Calculated properties

| Compound | Case | Method | Remark | log10 of the forward rate constant in s⁻¹ at 200 °C | log10 of the forward rate constant in s⁻¹ at 300 °C | log10 of the forward rate constant in s⁻¹ at 400 °C | Base-10 logarithm of the per-site reverse rate constant in s⁻¹ at 300 °C and unit coverages |
|---|---|---|---|---|---|---|---|
| reaction Ru(acac)2(CO)* → Ru(acac)2* + CO* on Ru(0001) | acac: acetylacetonate | harmonic transition-state theory on rev-vdW-DF2 | this method missed its lab check on barriers | 8.7 | 9.5 | 10.1 | 9.1 |